4H-SiC(0001), with one H on each top Si atom, etch step (*C)3SiH + F2(g) → (*C)2SiHF + *CF (F2 breaking the Si-C back bond), 0.98 nm² cell
functional: RPBE//r2SCAN+rVV10
remark: not checked against measurements; a ligand bridges two atoms, which the equation doesn't show; on the hexagonally stacked one of this polytype's two terraces
reaction energy (from the separated reactants to the product): -0.99 eV

BH2OH(ads) → BHOH(ads) + H(ads) on the Ru(0001) surface
functional: rev-vdW-DF2
remark: not checked against measurements; a bond is so stretched that an adsorbate may be little more than its pieces
reaction energy (each species adsorbed separately): -0.22 eV

H atom transfer from adsorbed CH3CCH2 to the Al-terminated θ-CuAl2(001) surface, leaving CH3CCH*
functional: optB88-vdW//rev-vdW-DF2
remark: not checked against measurements
reaction energy (each species adsorbed separately): 0.52 eV

surface reaction WBr5* + SiI3* ⟶ WBr4* + SiBrI3* on the Si-terminated tetragonal WSi2(112) slab
functional: optB88-vdW//rev-vdW-DF2
remark: this method puts whole depositions too far uphill; the surface itself rearranges; an adsorbate has partly split
reaction energy (each species adsorbed separately): -0.25 eV

the reaction Al(N(CH3)2)(CH3)2* → Al(CH3)2* + N(CH3)2* on Mo(111)
functional: rev-vdW-DF2
remark: this method puts whole depositions too far uphill
reaction energy (each species adsorbed separately): 0.16 eV

the reaction CoH(tmeda)Cl* + H* → Co(tmeda)Cl* + H2* on Al/Co-terminated CoAl(110), tmeda: tetramethylethylenediamine
functional: rev-vdW-DF2
remark: this method puts whole depositions too far uphill; the program warned about an electronic state
reaction energy (each species adsorbed separately): 1.43 eV

reaction C2H5* → CH3* + CH2* on Al-terminated γ-TiAl(110)
functional: rev-vdW-DF2
remark: not checked against measurements
reaction energy (each species adsorbed separately): -0.17 eV

clean TiN (100) facet, reaction MoO2Cl2 → MoO2Cl* + Cl* at a full inhibitor layer of pyridine (bound by pyridine → C5H4N* + ½ H2; 4.5 per nm²), 1.78 nm² cell
functional: rev-vdW-DF2//r2SCAN+rVV10
remark: not checked against measurements
reaction energy (from the separated reactants to the adsorbed products): -1.21 eV

CH3CH2OH(ads) → CH3CH2O(ads) + H(ads) on the Ir(111) surface
functional: rev-vdW-DF2
remark: not checked against measurements
reaction energy (each species adsorbed separately): 0.10 eV

amorphous Si3N4 surface with 4.3 NH2 and 4.3 NH groups per nm² after MoOF4 reacts with N-H* to form N-MoOF3* and release HF, reaction MoOF3* + H2 → MoHOF2* + HF, 1.16 nm² cell
functional: HSE06-D3(BJ)//r2SCAN+rVV10
remark: not checked against measurements; its edge-sharing tetrahedra may be unusually reactive; one patch of a glass that a learned potential made; the slab has a lower form
reaction energy (from the separated reactants to the adsorbed products): 0.51 eV
reaction energy (from the separated reactants to the separated products): 0.96 eV
desorption energy of the gaseous product: 0.45 eV

Hf(NH)I2* → HfNI2* + H* on Hf/N-terminated HfN(100)
functional: rev-vdW-DF2
remark: this method puts whole depositions too far uphill; the program warned about an electronic state
reaction energy (each species adsorbed separately): 0.03 eV

AlHF2* → AlHF* + F* on Al/Ni-terminated NiAl(110)
functional: rev-vdW-DF2
remark: this method puts whole depositions too far uphill
reaction energy (each species adsorbed separately): 0.88 eV

H/Si(100)-(2×1) with H-Si-Si-H dimers, etch step (*Si)2(*SiH)SiH + H(g) → (*Si)(*SiH)SiH2 + *Si (H• breaking the Si-Si back bond; doped with P; P in place of a subsurface Si, two bonds from the site), 1.18 nm² cell
functional: r2SCAN+rVV10
remark: not checked against measurements; a state is metallic, and so sensitive to the k-mesh; for very heavy doping, and the dopant's effect is uncertain by about 0.1 eV
reaction energy (from the separated reactants to the product): -1.77 eV

amorphous HfO2 with 6.7 OH per nm², reaction HfCl4 → HfCl3* + Cl* at a full inhibitor layer of ethanol (bound by EtOH + OH* → C2H5O* + H2O; 5.9 per nm²), less one molecule per cell,, 1.19 nm² cell
functional: rev-vdW-DF2//r2SCAN+rVV10
remark: not checked against measurements; one patch of a glass that a learned potential made
reaction energy (from the separated reactants to the adsorbed products): -0.48 eV

RuO(OH)_ads → RuO2_ads + H_ads on aluminum-terminated RuAl(100)
functional: rev-vdW-DF2
remark: this method puts whole depositions too far uphill
reaction energy (each species adsorbed separately): 0.08 eV

the reaction Ta(NH)F4* → Ta(HF)NF3* on N-terminated ε-TaN(10-11)
functional: optB88-vdW//rev-vdW-DF2
remark: this method puts whole depositions too far uphill
reaction energy (each species adsorbed separately): 1.17 eV

Sc(C2H4)Cl2(a) → ScCl2(a) + C2H4(a), Al3Sc(111), Al/Sc termination
functional: RPBE//rev-vdW-DF2
remark: this method puts whole depositions too far uphill
reaction energy (each species adsorbed separately): -0.09 eV

dissociation of adsorbed SiF2I into SiF2* and I* on Si-terminated C54 TiSi2(111)
functional: RPBE//rev-vdW-DF2
remark: not checked against measurements
reaction energy (each species adsorbed separately): -0.03 eV

reaction HMe-amd* → Me-amd* + H* on Si-terminated MnP-type RhSi(011) (axes b < a < c), HMe-amd: N,N'-dimethylacetamidine, Me-amd: N,N'-dimethylacetamidinate
functional: r2SCAN+rVV10//rev-vdW-DF2
remark: not checked against measurements
reaction energy (each species adsorbed separately): -0.19 eV

clean Co(0001), reaction HfCp(NMe2)3 → Hf(NMe2)3* + C5H5* (HfCp(NMe2)3 = (cyclopentadienyl)tris(dimethylamido)hafnium), 0.84 nm² cell
functional: optB88-vdW//r2SCAN+rVV10
remark: not checked against measurements
reaction energy (from the separated reactants to the adsorbed products, with the surface annealed): -2.56 eV

clean Cu(111), reaction SiMe2(C2H4CF3)(NMe2) → C7H15F3NSi* + H* (by C-H scission; SiMe2(C2H4CF3)(NMe2) = (dimethylamino)dimethyl(3,3,3-trifluoropropyl)silane), 0.88 nm² cell
functional: r2SCAN+rVV10
remark: not checked against measurements
reaction energy (from the separated reactants to the adsorbed products): -0.41 eV

Nb(110) with 3.3 Cl per nm² on its terrace, etch step *NbO + *Cl → NbOCl(g) (the Nb is an adatom, and takes Cl from the terrace), 1.23 nm² cell
functional: rev-vdW-DF2//r2SCAN+rVV10
remark: not checked against measurements; its electronic state is in doubt
reaction energy (to the adsorbed products, before desorption): 0.25 eV
reaction energy (to the adsorbed product in its lowest form found): -0.15 eV

reaction H2* + O* → OH* + H* on Mo/Si-terminated tetragonal MoSi2(110)
functional: rev-vdW-DF2
remark: not checked against measurements
reaction energy (each species adsorbed separately): 0.53 eV

AlHF2(ads) → AlF2(ads) + H(ads) on the W(110) surface
functional: optB88-vdW//rev-vdW-DF2
remark: this method puts whole depositions too far uphill
reaction energy (each species adsorbed separately): -0.02 eV

chlorine-passivated Si0.5Ge0.5(100)-(2×1) surface with a single Cl on every dimer atom, reaction B2H6 → B2H5* + H*, 1.22 nm² cell
functional: optB88-vdW//r2SCAN+rVV10
remark: not checked against measurements; one random arrangement of the alloy
reaction energy (from the separated reactants to the adsorbed products): 0.59 eV

reaction between surface-bound SiF and H that leaves HF and Si adsorbed on a δ-Ni2Si(100) surface terminated by nickel (Miller indices for b < a < c)
functional: optB88-vdW//rev-vdW-DF2
remark: not checked against measurements; the surface itself rearranges
reaction energy (each species adsorbed separately): 1.30 eV

CH3CHCH2(a) → CH3CHCH(a) + H(a) on the (110) face of CsCl-prototype RuSi terminated by both Ru and Si
functional: r2SCAN+rVV10//rev-vdW-DF2
remark: not checked against measurements
reaction energy (each species adsorbed separately): 0.15 eV

amorphous Al2O3 surface bearing 7.2 OH groups per nm², reaction O-H* + Mo(PhEt)2 → O-Mo(PhEt)(PhEt·H)* (Mo(PhEt)2 = bis(ethylbenzene)molybdenum) at a full inhibitor layer of acetylacetone (enol) (bound by Hacac + OH* → C5H7O2* + H2O; 3.6 per nm²), less one molecule per cell,, 1.11 nm² cell
functional: HSE06-D3(BJ)//r2SCAN+rVV10
remark: not checked against measurements; one patch of a glass that a learned potential made; the slab has a lower form
reaction energy (from the separated reactants to the adsorbed products): 1.48 eV

otherwise hydrogen-terminated Ge(110) surface, reaction CH3* + H* → CH4(g) (recombinative desorption) at two bonded surface atoms (Ge-CH3 and Ge-H), 1.36 nm² cell
functional: RPBE//r2SCAN+rVV10
remark: not checked against measurements; the surface rearranged as it relaxed
reaction energy (to the separated products): 0.21 eV
reaction energy (to the adsorbed products, before desorption): 0.34 eV
desorption energy of the gaseous product: -0.13 eV

(0001) surface of wurtzite CoO bearing 5.7 bridging OH groups per square nanometre, representing cobalt native oxide, reaction [C4H9S]* + MoCl5 → Cl* + [C4H9S]MoCl4 at a full inhibitor layer of butanethiol (bound by BuSH + OH* → C4H9S* + H2O; 5.7 per nm²), less one molecule per cell,, 1.40 nm² cell
functional: optB88-vdW//r2SCAN+rVV10
remark: not checked against measurements; in the adsorbed product the ligand only bridges to the surface; other bonds change too; this method nearly closes the oxide's gap
reaction energy (from the separated reactants to the adsorbed products): -1.20 eV

C2H5* → CH3CH* + H* on Al/Rh-terminated RhAl(110)
functional: RPBE//rev-vdW-DF2
remark: not checked against measurements
reaction energy (each species adsorbed separately): 0.26 eV

amorphous SiO2 slab carrying 4.1 F atoms per nm² of surface, etch step (*O)2SiF2 + HF(g) + HF(g) → (*O)SiF3 + *OH + HF(g) (HF breaking the Si-O back bond, with a second HF as the proton's relay), at the Si that starts bonded to F at 1.56, F at 1.58, O at 1.60 and O at 1.61 Å, whose 1.61 Å bond breaks, 1.45 nm² cell
functional: r2SCAN+rVV10
remark: not checked against measurements; one patch of a glass that a learned potential made; one site of one small amorphous model; the surface is metastable, as it has a lower form
reaction energy (from the separated reactants to the separated products): -0.39 eV
reaction energy (from the separated reactants to the adsorbed products, before desorption): -0.90 eV
desorption energy of the gaseous product: 0.51 eV